DFT results

Task: estimate the MVS result for FeIr2Zn in P4/mmm (+2% biaxial strain in the (001) plane).
Answer: magnetic moment 0.0 μB/atom

Q: What does DFT-HSE06 give for Hf4NbCrN6 in Amm2, no. 38?
A: The calculated band gap is 0.0 eV.

Q: What does HISS give for Ta3MoC4 in I4/mmm, no. 139?
A: The density of states within about 0.2 eV of the Fermi level is 0.301 states/eV per atom.

Q: What does MN15-L give for AgAuSn in F-43m?
A: The density of states within about 0.2 eV of the Fermi level is 0.356 states/eV per atom and the mean Fermi velocity is 11.77 10⁵ m/s.

Q: What does DFT-r2SCAN give for Ir2Ni2Cu2AlGa5 in I4mm, no. 107?
A: The density of states within about 0.4 eV of the Fermi level is 0.290 states/eV per atom.

Q: What does optB88-vdW give for Ba2Cu2AsSbF2 in P4mm?
A: The density of states within about 0.2 eV of the Fermi level is 0.352 states/eV per atom.

Q: What does DFT-HSE06 give for IrCu2Al4 in Cmmm (at 1.5 GPa)?
A: The calculated band gap is 0.0 eV.

Task: estimate the r2SCAN+SOC result for Cs2TaCl4I2 in I4/mmm.
Answer: density of states within about 0.2 eV of the Fermi level 0.864 states/eV per atom

Task: estimate the DFT-r2SCAN result for SrTl2As2 in R-3m, no. 166.
Answer: volume 30 Å³/atom

Q: What does PET-OMat-S (machine-learned potential) give for Ge3Si3C4 in Imm2?
A: The formation energy is 0.3 eV/atom.

Task: estimate the DFT-r2SCAN result for TiNi2Si6 in Immm, no. 71 (under biaxial strain of -2% in the (010) plane).
Answer: longest distance from Si to its first shell of neighbours 2.919 Å and strain normal to the (010) plane 1.784 %

Task: estimate the r2SCAN+D3(BJ) result for O in C2/m, no. 12 (P = 4.5 GPa) (remark: doubtful).
Answer: hole mass (harmonic mean over directions) 2.077 m_e

Task: estimate the PBEsol+DMFT result for Na2NbBr4I2 in I4/mmm, no. 139.
Answer: largest lasting moment of a d shell in the paramagnet 0.933 μB and largest instantaneous moment of a d shell 1.700 μB

Q: What does DFT-r2SCAN give for TiRhPtCu in Pmmm, no. 47 (P = 1.5 GPa)?
A: The lattice constant a is 3.519 Å, the lattice constant b is 3.867 Å, the lattice constant c is 4.029 Å, the density is 12.40 g/cm³, the mean distance to the nearest neighbour is 2.614 Å and the shortest distance from Ti to its first shell of neighbours is 2.614 Å.

Q: What does DFT-PBEsol give for PuAl3 in R-3m, no. 166 (uniaxial strain ∥ [11-20]: +3.6%, transverse dimensions constant) (remark: not the ground state; doubtful)?
A: The energy relative to the unstrained cell is 9.742 meV/atom.

Q: What does r2SCAN+D3(BJ)-ATM give for C6H4BrNO in P2_1, no. 4?
A: The formation energy is 0.0 eV/atom.

Q: What does DFT-HSE06 give for MgNb2S4 in Imm2 (at 4 GPa)?
A: The calculated band gap is 0.7 eV.

Q: What does DFT-r2SCAN give for Al4SiGeS10 in P1, no. 1?
A: The formation energy is -0.9 eV/atom.

Q: What does DFT-r2SCAN give for FeCo3Al4 in P4/mmm, no. 123 (remark: doubtful: it includes the strain energy of another functional's geometry)?
A: The formation energy is -0.4 eV/atom.

Q: What does DFT (LDA) give for PdPtAu7 in P-31m, no. 162 (remark: doubtful: it includes the strain energy of another functional's geometry)?
A: The formation energy is 0.0 eV/atom.

Task: estimate the DFT-PBEsol result for Ti2CN in P-3m1, no. 164 (100% unlike-species pairs, P-3m1 ordering).
Answer: volume 10 Å³/atom

Q: What does N12 give for PdAu2In4 in R-3m, no. 166?
A: The volume is 22 Å³/atom.

Q: What does SevenNet-l3i5 (machine-learned potential) give for MnFeCoPt in I-4m2 (remark: not the ground state; doubtful: it relaxed to a cell whose proportions differ from the given one's by over 8%)?
A: The formation energy is -0.2 eV/atom.

Task: estimate the EAM (force field) result for Ti4Cu3 in I4/mmm, no. 139.
Answer: shear modulus (Hill average) 34.76 GPa, Young's modulus (Hill average) 94.18 GPa, elastic constant C11 116.5 GPa, elastic constant C12 102.3 GPa, elastic constant C13 100.4 GPa and elastic constant C33 134.9 GPa

Q: What does DFT-r2SCAN give for HfCoGa2 in Cmcm, no. 63?
A: The elastic Debye temperature is 374.2 K.

Task: estimate the MACE-MPA-0 (machine-learned potential) result for TlPtAsO6 in P312, no. 149.
Answer: bulk modulus 101 GPa

Task: estimate the HSE12+SOC result for Pb3CdTe4 in R-3m, no. 166 (under biaxial strain of +2.4% in the (0001) plane).
Answer: calculated smallest direct gap 0.569 eV

Task: estimate the r2SCAN+D3(BJ) result for Mo3Pt5 in P4/mmm.
Answer: density of states within about 0.2 eV of the Fermi level 0.685 states/eV per atom

Task: estimate the SCAN+rVV10 result for AgAlSiTe4 in I-4, no. 82.
Answer: calculated smallest direct gap 1.915 eV

Task: estimate the MACE-MPA-0 (machine-learned potential) result for SnGeGa4Se8 in R3m, no. 160.
Answer: formation energy -0.4 eV/atom

Task: estimate the DFT-HSE06 result for AgNi3Al4 in P4/mmm, no. 123 (remark: without LO-TO splitting).
Answer: highest zone-center phonon 372 cm-1

Task: estimate the PBEsol0 result for KNa2Cl3 in P-3m1, no. 164.
Answer: calculated smallest direct gap 7.081 eV